{"compound": "manganese substituting for silicon at the B20 CoSi(001)–O-terminated α-quartz SiO2(0001) coincidence interface", "system": "one solute atom per 1.54 nm², matched at 8:7 surface cells, rotated by 0°, SiO2 strained by 2.9% and 1.8%", "method": "RPBE", "remark": "not checked against measurements; an idealized interface, with no sites tried inside the SiO2; the partner has distorted; the host has moments that may be an artifact; the interface was relaxed in a higher electronic state", "segregation energy from a substitutional site in bulk CoSi (negative if bound) (most stable site) [eV]": -0.70}
{"compound": "Mn substituting for Si at the coincidence interface of B20 CoSi(001) with Ti-terminated TiN(111)", "system": "substituting on the most compressed Si site, one solute atom per 1.15 nm², matched at 6:15 surface cells, rotated by 0°, TiN strained by 1.5% and -2.4%", "method": "r²SCAN", "remark": "not checked against measurements; an idealized interface, with no sites tried inside the TiN; r2SCAN probably overstates its magnetism; the host has moments that may be an artifact; the interface was relaxed in a higher electronic state", "segregation energy from a substitutional site in bulk CoSi (negative if bound) [eV]": 0.01}